Simulation summary

* Zn5Te4S [I-4]: HSE06 calculated least direct gap 2.37 eV, calculated band gap with spin-orbit coupling 2.11 eV
* TiV3 [Immm], NSP calculation: r2SCAN volume 14 Å³ per atom